Calculated properties

AM05 predicts that TaZrMo2P4 (No. 38) has a mean density of states in a window of roughly ±0.2 eV centred on EF of 0.311 states/eV per atom.
DFT-PBEsol gives Si3Ge2Sn (P3m1) a bulk modulus K of 71 GPa.
BEEF-vdW predicts that La2IrTe (No. 166) has a mean density of states in a window of roughly ±0.2 eV centred on EF of 0.694 states/eV per atom, an average Fermi velocity of 3.855 10⁵ m/s, a Voigt–Reuss–Hill shear modulus of 27.29 GPa, an isotropic Young's modulus in the Voigt–Reuss–Hill (VRH) scheme of 71.15 GPa, an elastic modulus C11 of 95.38 GPa and an elastic modulus C12 of 38.39 GPa.
AK13 predicts that SrZn3S4 (P4/mmm) (remark: doubtful) has a relative permittivity εr (electronic contribution, averaged over directions) of 7.032 and a n∞ (orientational average) of 2.652.